Calculations on KCu3S2 [P-3m1] (element: K) with r2SCAN, harmonic yield a r2SCAN frequency of the lowest optical mode at Γ (negative values denote imaginary frequencies) of 70 1/cm, a r2SCAN frequency of the highest-lying Γ phonon before the LO-TO correction of 432 1/cm, a lowest r2SCAN phonon frequency at zone-boundary points q = G/2 (negative if imaginary) of 37 1/cm, a largest imaginary phonon frequency (r2SCAN, given as negative, 0 if none) of 0 1/cm, a highest r2SCAN phonon frequency of 440 1/cm and an average phonon frequency (r2SCAN) of 173 1/cm.